Computed values

r²SCAN run on CuS₇Sm₃Sn in P6₃ finished: electronic permittivity = 7.08, ionic permittivity = 7.90, refractive index = 2.66, birefringence = 0.041, reflectance below the gap = 0.206, electronic polarisability = 42.6 Å³ per formula unit
r²SCAN run on K2Na4Be2O5 in P42/mnm finished: electronic permittivity = 2.63, ionic permittivity = 4.10, refractive index = 1.62, birefringence = 0.003, reflectance below the gap = 0.056, electronic polarisability = 14.7 Å³ per formula unit
r2SCAN+U and HSE06 run on O₈TiV₃ in Cc finished: electronic permittivity = 5.33, ionic permittivity = 13.1, refractive index = 2.31, birefringence = 0.094, reflectance below the gap = 0.156, electronic polarisability = 19.6 Å³ per formula unit
HSE run on C₄H₁₂O₁₄P₂Zn in P1̄ finished: electronic permittivity = 2.35, refractive index = 1.53, birefringence = 0.078, reflectance below the gap = 0.044, electronic polarisability = 22.4 Å³ per formula unit